{"formula": "amorphous HfO2 with 6.7 OH per nm²", "case": "reaction O-H* + InMe3 → O-InMe2* + CH4 (InMe3 = trimethylindium) at a full inhibitor layer of aniline (bound by aniline + OH* → C6H6N* + H2O; 4.2 per nm²), less one molecule per cell,, 1.19 nm² cell, gas at 10 Pa", "xc": "transition-state theory on optB88-vdW//r2SCAN+rVV10", "remark": "not checked against measurements; one patch of a glass that a learned potential made; with estimated vibrations", "log10 of the net rate per site in s⁻¹ at 150 °C, ignoring competing reactions": 1.8, "log10 of the net rate per site in s⁻¹ at 250 °C, ignoring competing reactions": 0.9, "log10 of the net rate per site in s⁻¹ at 350 °C, ignoring competing reactions": 0.4}
{"formula": "bare C54 TiSi2(001) surface", "case": "reaction Mo(PhEt)2 → C16H19Mo* + H* (by C-H scission; Mo(PhEt)2 = bis(ethylbenzene)molybdenum), 10 Pa gas pressure, 1.57 nm² cell", "xc": "transition-state theory on optB88-vdW//r2SCAN+rVV10", "remark": "r2SCAN+rVV10 missed its lab check on sticking probabilities; a higher saddle may lie on the way; crowded by its periodic images; the adsorbed molecule has a nearly broken bond; the slab has a lower form", "Arrhenius activation energy for reaction from the adsorbed state (250 °C) [eV]": 0.28, "log10 k_fwd (k_fwd in s⁻¹, adsorbed reactant) at 250 °C": 12.0}